Simulation summary

Calculations on H4MnO2Cl2 (C2/m, no. 12) with DFT-HSE06 (remark: not the ground state) yield a max. atomic spin moment ms of 4.592 μ_B.